Simulation summary

Calculations on AuIn2 on top of Ge (111) with DFT-r2SCAN yield an interface energy per unit area of 0.54 J/m². Calculations on ZrGa on top of AlN (000-1) with DFT-r2SCAN yield an interface energy per unit area of 1.94 J/m². With DFT-r2SCAN, we obtain for Zn on top of ZnTe (001) an interface energy per unit area of 0.69 J/m². With DFT-r2SCAN, we obtain for TiOs on top of 6H-SiC (000-1) an interface energy per unit area of 3.04 J/m². Calculations on ScGa on top of α-Ga2O3 (0001) with DFT-r2SCAN yield an interface energy per unit area of -2.89 J/m². Calculations on SrSi on Ge(001) with DFT-r2SCAN yield an interface energy per unit area of -0.27 J/m². With DFT-r2SCAN, we obtain for WGe2 on top of GaAs (001) an interface energy per unit area of 1.28 J/m². Calculations on α-FeSi2 on top of Si (001), with interfacial Sn with DFT-r2SCAN yield an interface energy per unit area of 1.18 J/m². Calculations on W on top of AlAs (001) with DFT-r2SCAN yield an interface energy per unit area of 2.15 J/m². With DFT-r2SCAN, we obtain for LaZn on top of Ge (001) an interface energy per unit area of -1.39 J/m². With DFT-r2SCAN, we obtain for AuGa2 on top of Si (111) an interface energy per unit area of 0.58 J/m². Calculations on YPd3 on top of 3C-SiC (110) with DFT-r2SCAN yield an interface energy per unit area of 1.66 J/m². Calculations on ZrSi2 on Si(110), with segregated Sr with DFT-r2SCAN yield an interface energy per unit area of 0.91 J/m². Calculations on WB2 on top of N-terminated diamond (111) with DFT-r2SCAN yield an interface energy per unit area of 2.75 J/m². With DFT-r2SCAN, we obtain for ScRe2 on top of 4H-SiC (0001) an interface energy per unit area of 0.70 J/m². Calculations on Na on top of ZnTe (110) with DFT-r2SCAN yield an interface energy per unit area of -2.95 J/m². With DFT-r2SCAN, we obtain for Zr2Cu on ZnSe(001) an interface energy per unit area of -0.46 J/m². Calculations on LaOs2 on top of ZnO (000-1) with DFT-r2SCAN yield an interface energy per unit area of -3.33 J/m². Calculations on Ir2Si on GaAs(001) with DFT-r2SCAN yield an interface energy per unit area of 0.90 J/m². Calculations on Zr3Au on ZnO(10-10) with DFT-r2SCAN yield an interface energy per unit area of -3.91 J/m². Calculations on CoSi2 on top of Si (001), with interfacial Zn with DFT-r2SCAN yield an interface energy per unit area of 1.24 J/m². With DFT-r2SCAN, we obtain for Ti3Rh5 on ZnO(000-1) an interface energy per unit area of 0.72 J/m². With DFT-r2SCAN, we obtain for ZrOs on diamond(001) an interface energy per unit area of 3.17 J/m². Calculations on CuGa2 on top of GaAs (110) with DFT-r2SCAN yield an interface energy per unit area of 0.73 J/m².